When *Ti(CH3) → *Ti(CH2) + *H on Al3Ti(110) (Al-terminated) is calculated with r2SCAN+rVV10//rev-vdW-DF2 (remark: this method puts whole depositions too far uphill; the program warned about an electronic state), the reaction energy relative to isolated adsorbed species, without coadsorbate interactions is 0.23 eV.